ωB97X-D3(BJ) predicts that the gas-phase reaction Si(CH3)2(N(CH3)2)2 + Si(OH)2(OSiH3)2 → Si(CH3)2(N(CH3)2)(OSi(OH)(OSiH3)2) + HN(CH3)2 (second reactant: a molecular model of a geminal silanol; surface modeled: silica) has a length of the reacting Si–N bond in the first reactant of 1.73 Å, a MBO(Si–N) for the reacting bond in the first reactant of 1.09, a Hirshfeld partial charge on the Si atom of the first reactant of 0.43 e, a length of the hydrogen–oxygen bond that reacts in the second reactant of 0.96 Å and a Mayer bond index for the H-O bond that reacts in the second reactant of 0.93. B3LYP-D4/C-PCM predicts that the sixth transition state in the aqueous cleavage of the Si-N bond of Si(NH2)3-NHSiH3 (a cluster model of silicon nitride) by HF with H3PO4 (3 further explicit waters, etchant at 1 mol/L, its parts already together, associative path; at this point: Si-N breaks) has an interatomic distance r(Si-N) for the bond to the departing group of 3.277 Å and an imaginary frequency magnitude of 72 cm^-1. B3LYP-D4/C-PCM predicts that the second intermediate in the aqueous cleavage of the Si-N bond of SiF3-NHSiH3 (a cluster model of silicon nitride) by HF with H3O⁺ (3 further explicit waters, etchant at 1 mol/L, its parts already together, associative path; at this point: adduct) has an interatomic distance r(Si-N) for the bond to the departing group of 1.917 Å. B3LYP-D4/C-PCM gives the third transition state in the aqueous cleavage of the Si-N bond of SiF3-NH2 (a cluster model of silicon nitride) by water (3 further explicit waters, in pure water, associative path; at this point: 2 H transfers) an interatomic distance r(Si-N) for the bond to the departing group of 1.752 Å and an imaginary frequency magnitude of 574 cm^-1. ωB97X-D3(BJ) gives an intermediate of the gas-phase reaction HN(CH3)2 + SiCl(OSiH3)3 → HCl + Si(OSiH3)3(N(CH3)2) (singlet, whose only reacting bonds are the old H-N and the new Si-N; second reactant: a molecular model of a chloride; surface modeled: silica) a Si–N distance (bond formed in the reaction) of 1.83 Å and a Mayer bond order (MBO) of the Si–N bond created during the reaction of 0.88. B3LYP-D4/C-PCM predicts that the third intermediate in the aqueous cleavage of the Si-N bond of Si(NHSiH3)(NH2)2-NH2 (a cluster model of silicon nitride) by acid hydrolysis with H3O⁺ (3 further explicit waters, etchant at 1 mol/L, associative path; at this point: adduct) has an interatomic distance r(Si-N) for the bond to the departing group of 1.989 Å, a Si-O bond length (entering group) of 1.658 Å and a new bond–leaving group bond angle of 86 degrees. B3LYP-D4/C-PCM predicts that the first transition structure for hydrolytic Si–N bond scission aided by H<sub>3</sub>PO<sub>4</sub> in Si(NH<sub>2</sub>)(OH)<sub>2</sub>-NH<sub>2</sub> (a molecular model of silicon nitride) in aqueous medium (3 further explicit waters, etchant at 1 mol/L, associative path; at this point: Si-O forms) has an interatomic distance r(Si-N) for the bond to the departing group of 1.885 Å, an imaginary frequency magnitude of 125 cm^-1, a Si-O distance (forming bond) of 2.380 Å and a ∠(incoming group···central atom–leaving group) of 176 degrees. B3LYP-D4/C-PCM gives the third intermediate in the aqueous cleavage of the Si-N bond of Si(NH2)3-NHSi(NH2)3 (a cluster model of silicon nitride) by water (helped by H3PO4) (3 further explicit waters, etchant at 1 mol/L, associative path; at this point: adduct) an interatomic distance r(Si-N) for the bond to the departing group of 2.030 Å, a Si-O bond length (entering group) of 1.656 Å and a new bond–leaving group bond angle of 91 degrees. B3LYP-D4/C-PCM gives the first transition state in the aqueous cleavage of the Si-N bond of Si(OH)3-NH2 (a cluster model of silicon nitride) by two HF (3 further explicit waters, etchant at 1 mol/L, its parts already together, associative path; at this point: Si-F forms and H transfer) an interatomic distance r(Si-N) for the bond to the departing group of 1.869 Å, an imaginary frequency magnitude of 186 cm^-1, a Si-F distance (forming bond) of 2.312 Å and a ∠(incoming group···central atom–leaving group) of 172 degrees. B3LYP-D4/C-PCM gives the third intermediate in the aqueous cleavage of the Si-N bond of Si(NHSiH3)2F-NHSiH3 (a cluster model of silicon nitride) by HF with H3O⁺ (3 further explicit waters, etchant at 1 mol/L, its parts already together, associative path; at this point: adduct) an interatomic distance r(Si-N) for the bond to the departing group of 1.703 Å. B3LYP-D4/C-PCM gives the third transition state in the aqueous cleavage of the Si-N bond of Si(OH)3-NH2 (a cluster model of silicon nitride) by F⁻ (3 further explicit waters, etchant at 1 mol/L, associative path; at this point: H transfer) an interatomic distance r(Si-N) for the bond to the departing group of 2.002 Å and an imaginary frequency magnitude of 759 cm^-1. B3LYP-D4/C-PCM gives the third TS of OH⁻-induced Si–N bond scission in aqueous Si(NH2)3-NHSi(OH)3 (a molecular model of silicon nitride) (3 further explicit waters, etchant at 1 mol/L, associative path; at this point: 2 H transfers) an interatomic distance r(Si-N) for the bond to the departing group of 1.892 Å and an imaginary frequency magnitude of 979 cm^-1. B3LYP-D4/C-PCM gives the third transition state in the aqueous cleavage of the Si-N bond of SiH2(NH2)-NHSiH3 (a cluster model of hydrogen-rich nitride or polysilazane) by acid hydrolysis with H3O⁺ (3 further explicit waters, etchant at 1 mol/L, associative path; at this point: H transfer) an interatomic distance r(Si-N) for the bond to the departing group of 1.807 Å and an imaginary frequency magnitude of 885 cm^-1. B3LYP-D4/C-PCM gives the third intermediate in the aqueous cleavage of the Si-N bond of Si(NHSiH3)F2-NHSiH3 (a cluster model of silicon nitride) by HF2⁻ (3 further explicit waters, etchant at 1 mol/L, associative path; at this point: adduct) an interatomic distance r(Si-N) for the bond to the departing group of 1.798 Å. B3LYP-D4/C-PCM gives the second intermediate in the aqueous cleavage of the Si-N bond of Si(NH2)3-N(CH3)SiH3 (a cluster model of SiCN) by HF2⁻ (3 further explicit waters, etchant at 1 mol/L, associative path; at this point: adduct) an interatomic distance r(Si-N) for the bond to the departing group of 2.031 Å, a Si-F bond length (entering group) of 1.712 Å and a new bond–leaving group bond angle of 177 degrees. B3LYP-D4/C-PCM gives the third intermediate in the aqueous cleavage of the Si-N bond of Si(OH)3-NHSiH3 (a cluster model of silicon nitride) by NH3 (3 further explicit waters, etchant at 1 mol/L, associative path; at this point: adduct) an interatomic distance r(Si-N) for the bond to the departing group of 2.032 Å.